Computed values

- Ti2NbSb (110) surface (No. 123), 12.2 Å film: r2SCAN+SOC work function Φ 4.2 eV
- SrAu6Ge (R-3m), (11-20) surface, 10.3 Å film: PBEsol work function Φ 4.7 eV
- Pd3Ni3Ge2Si (10-10) surface (No. 189), 10.7 Å film: r2SCAN work function Φ 4.7 eV
- Ta3Se4 (11-20) surface (No. 176), 10.0 Å film: PBEsol work function Φ 4.5 eV
- La2NiCuO6 (11-20) surface (No. 148), 10.9 Å film: PBEsol work function Φ 5.7 eV
- MgAg2Cu (110) surface (No. 225), 4.4 Å film: HSE12s (remark: doubtful: the k-mesh, or the interpolation on it, may be too coarse) work function Φ 4.0 eV
- ZrNbSe4 (No. 10), freestanding sheet, 1 layer: HSE06+D3(BJ) (remark: doubtful) work function Φ 5.1 eV
- Ca4ZrPd5 (110) surface (No. 123), 9.7 Å film: PBEsol work function Φ 3.2 eV
- hcp Ag (P63/mmc), (10-11) surface, 8.8 Å film: r2SCAN work function Φ 4.3 eV [experimental value: Ag (phase not stated): work function 4.64 eV (one particular crystal face)]
- YSc2Sb3, (100) film, about 8 Å thick ({110} on the underlying cubic axes), with Lu for the outermost Y: r2SCAN work function Φ 4.2 eV
- BaRhIn2 (001) surface (No. 63), 4.0 Å film: rMS-RPBEl work function Φ 3.1 eV
- ZrB12 (001) surface (No. 225), 3.7 Å film: HSE06 work function Φ 6.1 eV